* Sr2RuInN in P4/mmm: r2SCAN shear modulus 36.3 GPa, Young's modulus 92.6 GPa, Poisson ratio 0.28, density 5.87 g/cm³, hydrostatic bulk modulus 59.7 GPa, universal anisotropy index 4.7
* Ti2Ni3Sn2 in R3m: r2SCAN states at the Fermi level per eV per atom of its element (Ti 3d) 0.78, states at the Fermi level per eV per atom of its element (Ni 3d) 0.46, states at the Fermi level per eV per atom of its element (Sn 5s) 0.008, states at the Fermi level per eV per atom of its element (Sn 5p) 0.15
* IrAuSn2 in P-3m1: r2SCAN interband ε2 (3 eV) 11, interband ε2 (5 eV) 9.0
* Zn3P2S8 in P-3m1: r2SCAN field gradient Vzz (Zn) 4.30 ×10²¹ V/m², field gradient's asymmetry (Zn) 0.01, quadrupole coupling size (Zn) 12.7 MHz, highest NQR line (Zn) 3.81 MHz, field gradient Vzz (P) 0.00 ×10²¹ V/m²
* Ba2IrPtN in P4/mmm: r2SCAN+rVV10 permittivity at 633 nm (ε1) 3.1, permittivity at 633 nm (ε2) 13
* La2RuCu in Amm2: r2SCAN interband ε2 (0.5 eV) 51, interband ε2 (0.75 eV) 41, interband ε2 (1 eV) 39, interband ε2 (1.25 eV) 38, interband ε2 (1.5 eV) 35, interband ε2 (2 eV) 26
* CrGeON in P4/mmm: r2SCAN magnetic moment 0.00 μB per atom
* La3MnPt8 in R3m: r2SCAN plasma frequency 3.12 eV, rms Fermi velocity 3.98 ×10⁵ m/s, resistivity times mean free path 21.3 ×10⁻¹⁶ Ω m², lowest plasma frequency 2.95 eV, highest plasma frequency 3.20 eV, resistivity times mean free path along best axis 19.7 ×10⁻¹⁶ Ω m²
* RbSn3Cl7 in C2/m: r2SCAN+rVV10 mean Bader charge (Rb) 0.88 e, mean Bader charge (Sn) 1.35 e, mean Bader charge (Cl) -0.70 e
* ordered Ba0.5Sr0.5GaSi in P63/mmc: r2SCAN volume 25.3 Å³ per atom
* KLi2CrH6 in Pnnm: r2SCAN magnetic moment 0.00 μB per atom
* Sc2Ag2Zn15 in R-3m: r2SCAN field gradient Vzz (Sc) -0.06 ×10²¹ V/m², field gradient's asymmetry (Sc) 0.00, quadrupole coupling size (Sc) 0.346 MHz, highest NQR line (Sc) 0.074 MHz, field gradient Vzz (Ag) 2.66 ×10²¹ V/m², field gradient's asymmetry (Ag) 0.00
* ordered CeBr0.5Cl2.5 in Pm: r2SCAN+U effective density of valence states at 300 K 2e+21 per cm³, distance to the next valence band of its spin 0.00 eV, distance to the valence top of the other spin 1.14 eV
* Sc5O in C2/c: r2SCAN states at the Fermi level per eV per atom of its element (Sc 3d) 0.91, states at the Fermi level per eV per atom of its element (O 2p) 0.034
* Ba2PdPtBi4 in Amm2: r2SCAN+rVV10 computed band gap 0.00 eV
* Sc2Ni15Ir2 in R-3m: r2SCAN formation energy -0.16 eV per atom
* Mg2ZrRh4Ge in P4/mmm: r2SCAN permittivity at 633 nm (ε1) 7.4, permittivity at 633 nm (ε2) 24
* BaPtF6 in R-3m: r2SCAN shifted to the HSE06 gap refractive index at long wavelengths 1.66, electronic permittivity 2.74, refractive index at 589 nm 1.67, birefringence at long wavelengths 0.054, birefringence at 589 nm 0.057, Abbe number 52
* SrRh4As12 in Im-3: r2SCAN highest NQR line (As) 44.9 MHz
* Ba3Zr2VO9 in C2/m: r2SCAN+U field gradient Vzz (Zr) 3.42 ×10²¹ V/m², field gradient's asymmetry (Zr) 0.07, quadrupole coupling size (Zr) 14.6 MHz, highest NQR line (Zr) 4.36 MHz, field gradient Vzz (V) 3.91 ×10²¹ V/m², field gradient's asymmetry (V) 0.00
* BaRhSbF in P4/nmm: r2SCAN density 6.89 g/cm³
* NdCrOS2 in C2/m: r2SCAN mean Bader charge (Nd) 2.09 e, mean Bader charge (Cr) 1.49 e, mean Bader charge (O) -1.34 e, mean Bader charge (S) -1.12 e
* LaTiSbO6 in P312, Sb-121 Moessbauer spectrometry: r2SCAN isomer shift against InSb (Sb) 8.15 mm/s, quadrupole coupling (Sb) -0.73 mm/s, field gradient Vzz (Sb) 1.67 ×10²¹ V/m², field gradient's asymmetry (Sb) 0.00
* C11H10CdN2O5 in P-1: r2SCAN+rVV10 elastic constant (C24) 0.6 GPa, elastic constant (C25) 0.8 GPa, elastic constant (C26) 4.9 GPa, elastic constant (C34) 9.4 GPa, elastic constant (C35) 5.1 GPa, elastic constant (C36) 4.8 GPa